Simulation summary

HSE gives Pd2CuIn (P4/mmm) (remark: doubtful: it includes the strain energy of another functional's geometry) an E_form of -0.57 eV/atom.

r²SCAN predicts that In4PAsSb2 (Pmm2) (at 3 GPa) has a d_max from In to its first coordination shell of 2.756 Å and a relative volume variation of -4.987 %.

HSE06+BSE gives CdIn2HfO6 (R3) a n at 589 nm including e–h interaction of 2.155.

RS-DDH predicts that Zr2Sn2PtS10 (P-3m1) has a theoretical band gap of 1.34 eV.